With HSE06, we obtain for a Va<sub>O</sub>-In<sub>Hf</sub> pair in monoclinic hafnium oxide (charge 0, spin 1/2, on the O site with 3 Hf at a mean 2.08 Å, about C1 symmetry, nucleus: O with 2 Hf at 1.99 to 2.03 Å and 1 In at 2.21 Å, 2.21 Å from the atom with the most spin) (remark: this charge is never the stable one) an atomic p spin population ρ<sub>p</sub> (PAW sphere) of 0.061 electrons.